Computed values

Crystal & Space group & Theory & Result \\
\hline
BaMgF4 & Cmc21 & r2SCAN+rVV10 & min ω_opt(Γ) 61 1/cm; highest phonon frequency at Γ with the non-analytical term correction 585 1/cm \\
rhombohedral KLi2ThP2 & R-3m, rhombohedral & DFT (r2SCAN) & min ω_opt(Γ) 28 1/cm; maximum zone-center phonon frequency without the nonanalytic correction 420 1/cm; vibrational frequency of potassium moving in phase with its own copies 70 1/cm \\
rhombohedral ScHfN2 & R-3m, rhombohedral & DFT (r2SCAN) & min ω_opt(Γ) 182 1/cm; maximum zone-center phonon frequency without the nonanalytic correction 593 1/cm \\
triclinic BiAlB2S6 & P1, triclinic & r2SCAN+rVV10 & min ω_opt(Γ) 60 1/cm; highest phonon frequency at Γ with the non-analytical term correction 1007 1/cm \\